First-principles data

mBEEF gives trigonal CoPdAu2In intermetallic in P3m1 (remark: not the ground state) a density of states within about 0.2 eV of the Fermi level of 0.450 states/eV per atom, a spin polarisation near the Fermi level of -24.68 % and a largest spin moment on one atom of 2.067 μB.

r2SCAN predicts that tetragonal Sr2NaLaIr intermetallic in P4/mmm (at the lattice parameters of Sr2CaLaIr) has a density of states within about 0.2 eV of the Fermi level of 0.583 states/eV per atom, a Drude plasma energy (mean over directions) of 2.912 eV, a Drude plasma energy (in the basal plane) of 2.910 eV, a Drude plasma energy (along c) of 2.917 eV, a resistivity times mean free path, ρλ (mean over directions) of 29.30 10⁻¹⁶ Ω m² and a resistivity times mean free path, ρλ (in the basal plane) of 28.92 10⁻¹⁶ Ω m².

OFR2 predicts that trigonal HfSnSe2Te2 in P-3m1 (uniaxial strain ε = -2.4% along [0001]) has a density of states within about 0.2 eV of the Fermi level of 0.149 states/eV per atom.

MS-PBEl gives YScTi in I4mm a density of states within about 0.2 eV of the Fermi level of 1.674 states/eV per atom and a mean Fermi velocity of 2.082 10⁵ m/s.

r2SCAN gives tetragonal NbCo3Al2 intermetallic in P4/mmm (pressurized to 5 GPa) a density of states within about 0.2 eV of the Fermi level of 0.442 states/eV per atom.

AM05 gives tetragonal Ba2TiS2Te2 in I4/mmm a density of states within about 0.2 eV of the Fermi level of 0.209 states/eV per atom.

PBEsol+SOC predicts that tetragonal LaCoIn5 intermetallic in P4/mmm has a density of states within about 0.2 eV of the Fermi level of 0.402 states/eV per atom.

PBEsol gives rhombohedral ordered Pt3Te1.5Se0.5 in R3 (remark: doubtful) a density of states within about 0.2 eV of the Fermi level of 0.317 states/eV per atom.

HISS gives NiAs-type niobium monosulfide (+1.5% (10-10) biaxial strain) a density of states within about 0.2 eV of the Fermi level of 0.500 states/eV per atom, a mean Fermi velocity of 7.385 10⁵ m/s, an energy relative to the unstrained cell of 7.594 meV/atom and a mean in-plane stress, positive in tension of 5.496 GPa.

vdW-DF-cx gives tetragonal BaCa2Ag intermetallic in P4/mmm a density of states within about 0.2 eV of the Fermi level of 1.092 states/eV per atom and a mean Fermi velocity of 2.843 10⁵ m/s.

MS2 predicts that rock salt zinc telluride in Fm-3m has a density of states within about 0.2 eV of the Fermi level of 0.488 states/eV per atom and a mean Fermi velocity of 6.859 10⁵ m/s.

r2SCAN predicts that hexagonal NbIrCo intermetallic in P63/mmc (uniaxial strain ε = +2.4% along [11-20]) has a density of states within about 0.2 eV of the Fermi level of 0.752 states/eV per atom, an energy relative to the unstrained cell of 8.620 meV/atom and a uniaxial stress, positive in tension of 8.283 GPa.

HSE06 gives cubic nickel aluminum germanide (NiAlGe) in F-43m (pressurized to 4 GPa) a density of states within about 0.2 eV of the Fermi level of 0.265 states/eV per atom and a mean Fermi velocity of 11.34 10⁵ m/s.

PBEsol predicts that orthorhombic calcium nickel phosphide (Ca2NiP) in Amm2 has a density of states within about 0.2 eV of the Fermi level of 0.670 states/eV per atom, a mean Fermi velocity of 2.534 10⁵ m/s, a shear modulus (Hill average) of 28.67 GPa, a Young's modulus (Hill average) of 73.44 GPa, a Drude plasma energy (mean over directions) of 2.701 eV and a resistivity times mean free path, ρλ (mean over directions) of 21.95 10⁻¹⁶ Ω m².

MS0 predicts that tetragonal La3Ga2 intermetallic in I4/mmm (at the lattice parameters of La3Cd2) has a density of states within about 0.2 eV of the Fermi level of 1.168 states/eV per atom.

WC predicts that hexagonal tantalum palladium germanide (TaPdGe) in P-6m2 (remark: doubtful: the cell isn't fully relaxed) has a density of states within about 0.2 eV of the Fermi level of 0.676 states/eV per atom and a mean Fermi velocity of 4.320 10⁵ m/s.

rev-vdW-DF2 predicts that Hf2WPd in P4/mmm has a density of states within about 0.2 eV of the Fermi level of 0.664 states/eV per atom and a mean Fermi velocity of 4.554 10⁵ m/s.

rev-vdW-DF2 predicts that LaRhIn2 in Cmcm has a density of states within about 0.2 eV of the Fermi level of 0.556 states/eV per atom.

rVV10 predicts that trigonal ZrTi2S3Se3 in P3m1 has a density of states within about 0.2 eV of the Fermi level of 0.208 states/eV per atom.

HSE06 gives orthorhombic ordered Hf0.2Zr0.8 in Immm a density of states within about 0.2 eV of the Fermi level of 0.597 states/eV per atom.

HSEsol gives Pd3Se2 in R32 (at 5 GPa) a density of states within about 0.2 eV of the Fermi level of 0.267 states/eV per atom.

HSE06 gives trigonal Y3AsTe2 in P-3m1 (+0.75% (0001) biaxial strain) a density of states within about 0.2 eV of the Fermi level of 0.396 states/eV per atom, an energy relative to the unstrained cell of 0.969 meV/atom and a mean in-plane stress, positive in tension of 0.751 GPa.

PBEsol+SOC gives rhombohedral Ti2CuAl3 intermetallic in R-3m (+1.5% (11-20) biaxial strain) a density of states within about 0.2 eV of the Fermi level of 0.962 states/eV per atom, a largest spin moment on one atom of 0.208 μB and a largest orbital moment on one atom, in size of 0.003 μB.

r2SCAN gives cubic Al3Sn intermetallic in Pm-3m a density of states within about 0.2 eV of the Fermi level of 0.400 states/eV per atom, a Drude plasma energy (mean over directions) of 11.80 eV and a resistivity times mean free path, ρλ (mean over directions) of 5.662 10⁻¹⁶ Ω m².